DFT results

According to r2SCAN+rVV10 shifted to the HSE06 gap, Cs3Pr2TbTe6 (C2/m) has a n(589 nm, E ⊥ ab) of 2.63, a n (E ∥ b, λ = 589 nm) of 2.88 and a refractive index at 589 nm for light polarized along a of 2.89.